Computed values

[transition-state theory on rev-vdW-DF2//r2SCAN+rVV10] bare TiN(100), reaction Ru(PhEt)(Et-chd) → Ru(PhEt)* + Et-chd* (Ru(PhEt)(Et-chd) = (1-ethyl-1,4-cyclohexadiene)(ethylbenzene)ruthenium) at a full inhibitor layer of ethanol (bound by EtOH → C2H5O* + ½ H2; 6.7 per nm²), 1.78 nm² cell, gas at 10 Pa (remark: not checked against measurements; a surface atom is drawn up, over an unknown barrier; from a constrained structure, not a true saddle; its electronic state is in doubt; the final products' energy is unknown; with estimated vibrations): log₁₀ of the net reaction rate per surface site (s⁻¹) at 150 °C, side reactions ignored = -77.9, log₁₀ of the net reaction rate per surface site (s⁻¹) at 250 °C, side reactions ignored = -63.3, log₁₀ of the net reaction rate per surface site (s⁻¹) at 350 °C, side reactions ignored = -53.3
[transition-state theory on ωB97M-V//r2SCAN+rVV10] a-Si3N4 slab terminated by NH2 (4.3 nm⁻²) and NH (4.3 nm⁻²), reaction [C4H10O3Si]H* + HfCl4 → [C4H10O3Si]HfCl3* + HCl at a full inhibitor layer of butyltrihydroxysilane (bound by Si(nBu)(OH)3 + NH2* → SiC4H11O3* + NH3; 3.4 per nm²), less one molecule per cell,, 1.16 nm² cell, gas at 10 Pa (remark: not checked against measurements; its edge-sharing tetrahedra may be unusually reactive; no saddle was found; one patch of a glass that a learned potential made; the products lie above the transition state; the reference layer relaxed to a lower form; the slab has a lower form; with estimated vibrations): log₁₀ of the net reaction rate per surface site (s⁻¹) at 150 °C, side reactions ignored = 1.1, log₁₀ of the net reaction rate per surface site (s⁻¹) at 250 °C, side reactions ignored = 3.6, log₁₀ of the net reaction rate per surface site (s⁻¹) at 350 °C, side reactions ignored = 4.1